r2SCAN+rVV10 predicts that a free-standing (112) film of 8 cation layers cut from tetragonal (P42/nmc) ZrO2 (indexed on a 3.6 × 3.6 × 5.2 Å cell, with 1 × (O replaced by NH) on each face per 37 Å² cell) (remark: not checked against measurements) has a film-interior average bond length of nitrogen bound to 4 cations of 2.14 Å and a mean Bader partial charge of 4-fold cation-coordinated N in the film interior of -1.64 e.